Computed values

Calculations on the fragmentation of adsorbed Ta(CO)2 into Ta(CO) and CO adspecies on Al-terminated Al3Ta(110) with RPBE//rev-vdW-DF2 yield an activation energy (Ea) relative to the adsorbed reactant state of 1.44 eV.
Calculations on the reaction CCCC* → CCC* + C* on Si-terminated CoSi2(111) with rev-vdW-DF2 (remark: not checked against measurements; the surface itself rearranges) yield a reaction energy with each species adsorbed separately of 1.35 eV.
Calculations on a Ga atom (bonded to 5 O; to 4 O without the defect; 2.48 Å from the defect) at interstitial H (charge -1; as a hydroxyl; nearest metals Ga at 2.0 Å, Ga at 2.5 Å, Ga at 2.5 Å, Ga at 3.1 Å and Ga at 3.7 Å) in amorphous Ga2O3 with LAK on r2SCAN geometries (remark: such values missed their lab check; a learned potential made the glass; metals trap two of the electrons, and in HSE06 such forms are almost never as stable as charge +1) yield a ⁷¹Ga C_Q of 20.5 MHz.
With ωB97M-V with measured sublimation enthalpies, we obtain for the decomposition reaction MoBr4(g) → Mo(s) + 2Br2(g) (remark: this method missed its lab check) a ΔHr at 298 K of 1.85 eV.
Calculations on a freestanding 0.64 nm thick membrane with (001) surface orientation, made of orthorhombic TiSi2 in Fddd (axes a, b, c in increasing length, film of 3 atomic layers with an ordered O adsorbate layer of 5.1 atoms per nm² on top, conduction along [1-10] at 300 K) with PBEsol on rescaled r2SCAN geometries (remark: not checked against measurements) yield a G_ball/W (ΔEF = -0.2 eV) of 2.00 G₀/nm, a G_ball/W (ΔEF = -0.1 eV) of 1.89 G₀/nm, a G_ball/W (ΔEF = +0.1 eV) of 2.97 G₀/nm and a G_ball/W (ΔEF = +0.2 eV) of 3.53 G₀/nm.
With transition-state theory with Eckart tunneling on PW6B95-D3(BJ)//ωB97X-D3(BJ), we obtain for TaBr5 + SiH2Cl2 → TaHBr4 + SiHBrCl2 (gas-phase ligand exchange) (remark: not checked against measurements) a log10(k∞/cm³ molecule⁻¹ s⁻¹) at 100 °C of -23.3, a log10(k∞/cm³ molecule⁻¹ s⁻¹) at 200 °C of -21.6, a log10(k∞/cm³ molecule⁻¹ s⁻¹) at 300 °C of -20.5 and a log10(k∞/cm³ molecule⁻¹ s⁻¹) at 400 °C of -19.7.
Calculations on gaseous CHClBr2 (name: dibromochloromethane) with CCSD(T)//ωB97X-D3(BJ) (remark: not checked against measurements) yield an IE_ad (rearranged cation structure) of 10.24 eV, an adiabatic EA (anion relaxes to weakly associated fragments) of 1.27 eV and a VDE of the anionic complex of weakly interacting fragments of 3.82 eV.
With RPBE//r2SCAN+rVV10, we obtain for the reaction Al (second layer) + Si (top layer) → Al (top layer) + Si (second layer) (direct exchange between the top two layers; the two bonded atoms swap places directly, with no adatom or vacancy to help) on clean Si(001)-2×1, strained by −1.5% in its plane (2.29 nm² cell) (remark: not checked against measurements; the reference surface relaxed to a lower form) a ΔE‡ of 1.07 eV and a reverse barrier of 1.45 eV.